DFT results

Crystal, System, Method, "Shortest Al-Cu distance (adsorbate Al, surface Cu) [Å]", "Shortest H-Cu distance (adsorbate H, surface Cu) [Å]", Longest C-C bond length in the adsorbate [Å], Adsorbate Al–O bond length [Å], Adsorbate C–O bond length [Å], Adsorbate Al–N bond length [Å]
AlH(dmap) adsorbed on Cu(111), dmap: 1-dimethylamino-2-propoxide, rev-vdW-DF2, 2.45, 1.64, 1.53, 1.75, 1.41, 2.09